First-principles data

With r²SCAN, we obtain for Hf2WB2 [P4/mbm] (on the lattice of Ta2WB2) a resistivity from phonons at 300 K (in the basal plane) of 15.49 μΩ cm, a resistivity from phonons at 300 K (along c) of 6.944 μΩ cm, an electron-phonon coupling constant λ of 0.320 and an electrons' mean free path at 300 K of 10.28 nm. Calculations on Mo₂TaTiW₄ [P4̄m2, tetragonal] with r²SCAN yield a resistivity from phonons at 300 K (in the basal plane) of 5.203 μΩ cm, a resistivity from phonons at 300 K (along c) of 5.184 μΩ cm, an electron-phonon coupling constant λ of 0.227 and an electrons' mean free path at 300 K of 17.33 nm. With GGA-PBEsol, we obtain for HfZn₃ [P6₃/mmc, hexagonal] a resistivity from phonons at 300 K (in the basal plane) of 34.25 μΩ cm, a resistivity from phonons at 300 K (along c) of 35.89 μΩ cm, an electron-phonon coupling constant λ of 0.643 and an electrons' mean free path at 300 K of 4.763 nm. Calculations on Ag₄V₃ [P6/mmm, hexagonal] (keeping the V₃Pd₄ lattice) with GGA-PBEsol yield a resistivity from phonons at 300 K (in the basal plane) of 33.39 μΩ cm, a resistivity from phonons at 300 K (along c) of 68.41 μΩ cm, an electron-phonon coupling constant λ of 0.609 and an electrons' mean free path at 300 K of 3.105 nm. Calculations on AlC₂Nb₂W [P6₃mc, hexagonal] with r²SCAN yield a resistivity from phonons at 300 K (in the basal plane) of 52.70 μΩ cm, a resistivity from phonons at 300 K (along c) of 142.0 μΩ cm, an electron-phonon coupling constant λ of 0.713 and an electrons' mean free path at 300 K of 2.648 nm. With r²SCAN, we obtain for AuCuGaLa [R3m, rhombohedral] (keeping the LaNiCuGa lattice) a resistivity from phonons at 300 K (in the basal plane) of 36.51 μΩ cm, a resistivity from phonons at 300 K (along c) of 151.0 μΩ cm, an electron-phonon coupling constant λ of 1.179 and an electrons' mean free path at 300 K of 3.683 nm. Calculations on Al₈HfTi₃ [P3m1, trigonal] with r²SCAN (remark: doubtful) yield a resistivity from phonons at 300 K (in the basal plane) of 35.27 μΩ cm, a resistivity from phonons at 300 K (along c) of 24.05 μΩ cm, an electron-phonon coupling constant λ of 0.127 and an electrons' mean free path at 300 K of 15.06 nm. With GGA-PBEsol, we obtain for As₂CuPtSr₂ [P6̄m2, hexagonal] (remark: doubtful) a resistivity from phonons at 300 K (in the basal plane) of 28.87 μΩ cm and an electrons' mean free path at 300 K of 6.801 nm. With GGA-PBEsol, we obtain for LaYGeSe [R3m] (remark: doubtful) a resistivity from phonons at 300 K (in the basal plane) of 48.14 μΩ cm, a resistivity from phonons at 300 K (along c) of 67.31 μΩ cm, an electron-phonon coupling constant λ of 0.161 and an electrons' mean free path at 300 K of 10.63 nm. Calculations on N₃V₂Zr [R32, rhombohedral] with r²SCAN yield a resistivity from phonons at 300 K (in the basal plane) of 173.5 μΩ cm, a resistivity from phonons at 300 K (along c) of 74.48 μΩ cm, an electron-phonon coupling constant λ of 0.623 and an electrons' mean free path at 300 K of 1.730 nm. Calculations on Al₅CoY [P4/mmm, tetragonal] with r²SCAN yield a resistivity from phonons at 300 K (in the basal plane) of 7.672 μΩ cm, a resistivity from phonons at 300 K (along c) of 25.14 μΩ cm, an electron-phonon coupling constant λ of 0.195 and an electrons' mean free path at 300 K of 18.70 nm. With r²SCAN, we obtain for LaAgCuZn3 [P-6m2] a resistivity from phonons at 300 K (in the basal plane) of 23.68 μΩ cm, a resistivity from phonons at 300 K (along c) of 19.05 μΩ cm, an electron-phonon coupling constant λ of 0.496 and an electrons' mean free path at 300 K of 6.241 nm. With r²SCAN, we obtain for AuBaGe₃ [I4mm, tetragonal] (keeping the BaIrGe₃ lattice) a resistivity from phonons at 300 K (in the basal plane) of 11.27 μΩ cm, a resistivity from phonons at 300 K (along c) of 62.25 μΩ cm, an electron-phonon coupling constant λ of 0.337 and an electrons' mean free path at 300 K of 12.97 nm. Calculations on TiMoCN [P31m] with r²SCAN yield a resistivity from phonons at 300 K (in the basal plane) of 127.6 μΩ cm, a resistivity from phonons at 300 K (along c) of 76.22 μΩ cm, an electron-phonon coupling constant λ of 0.940 and an electrons' mean free path at 300 K of 1.898 nm. With r²SCAN, we obtain for Al₃Rh₂Ru [P4/mmm, tetragonal] (keeping the RuCo₂Al₃ lattice) a resistivity from phonons at 300 K (in the basal plane) of 4.200 μΩ cm, a resistivity from phonons at 300 K (along c) of 3.542 μΩ cm, an electron-phonon coupling constant λ of 0.148 and an electrons' mean free path at 300 K of 46.17 nm. With r²SCAN, we obtain for NiRh₂Zn₄ [I4/mmm, tetragonal] a resistivity from phonons at 300 K (in the basal plane) of 5.524 μΩ cm, a resistivity from phonons at 300 K (along c) of 9.217 μΩ cm, an electron-phonon coupling constant λ of 0.104 and an electrons' mean free path at 300 K of 36.34 nm.